Calculated properties

## Ga3AsSb2 in I-4m2, #119, Li_i (q = 0), 30 atoms per supercell, pure elements as reference
PET-MAD-S 1.6+D3(BJ) (machine-learned potential) results
ΔE_f: -0.56 eV

## InGaNAs in P3m1
PBEsol+D3 results
density of states within about 0.4 eV of the Fermi energy: 0.294 states/eV per atom

## cubic Ag2O in Pn-3m, (111) surface, 5.6 Å film
PET-MAD-S 1.6 (machine-learned potential) results
surface energy per unit area: 0.69 J/m^2

## Al4Ga2PAs5 in Cm, #8, V_Al (q = 0) (site 4 of 4), 36-site supercell
GGA-PBEsol results
mean radial displacement of the defect's first coordination shell (positive outward): -0.187 angstrom
largest displacement of a host atom: 0.210 angstrom

## GaCuCoAs in Pmn21, #31, (010) surface, 5.8 Å slab
GGA-PBE results
mean nearest-neighbour distance: 2.429 angstrom
slab thickness between the outermost nuclei: 5.150 angstrom
shortest interatomic distance d_min: 2.263 angstrom

## W2Mo2S3Se5 in Pm, neutral S vacancy (site 1 of 3), 24-atom cell, from the pure elements
PBE+D3(BJ) results
ΔE_f: 3.60 eV

## RuMoV2 in Fm-3m, #225
GGA-PBEsol results
cell volume per atom: 13.5 Å³/atom

## zincblende SnGe, (110) surface, hydrogen-terminated film, 6.5 Å thick
LDA results
CBM depth below vacuum: 3.34 eV

## wulfenite (lead molybdate), (001) surface, 15.4 Å slab
HSE06@PBE results
CBM depth below vacuum: 3.94 eV

## alpha-GeSe in Pnma, sheet, 4 layers
rev-vdW-DF2 results
remark: doubtful
energy of cleavage: 0.45 J/m^2

## Zn3CdMgSe5 in R3m, #160, (11-20) surface, 8.2 Å slab
HSE results
CBM depth below vacuum: 3.49 eV

## AlIn2As2Sb in P3m1, #156
MACE-MPA-0 (machine-learned potential) results
cell volume per atom: 29.7 Å³/atom